Computed values

ilmenite-type SnMgO3, under biaxial strain of -1.5% in the (0001) plane, other dimensions fixed
functional: DFT-PBEsol
calculated bandgap energy: 2.92 eV
expt.: SnMgO3 (phase not stated): optical gap = 3.38 eV (film, direct allowed, spray-deposited from 1:1 Mg:Sn solution, annealed at 500 C, Tauc plot)

NaLiV2O6 (C2/c), +1% biaxial strain in the (001) plane
functional: DFT-PBE
calculated bandgap energy: 3.11 eV

TaAlO4 (C2/m)
functional: HSE06@PBE
calculated bandgap energy: 6.02 eV

PbRuSr2O6 (I4/m)
functional: DFT (LDA)
calculated bandgap energy: 0.00 eV